DFT results

compound & space group & system & functional & WGP extinction ratio at 233 nm [dB] & WGP transmittance at 233 nm [%] \\
\hline
Cu$_{2}$GaO$_{2}$(BO$_{3}$) & P2$_{1}$/c & gap: HSE06, wavelength: 233, period: 94, width: 28, height: 141 & Meep, on r2SCAN+U with the gap of HSE06 & 9.7 & 68 \\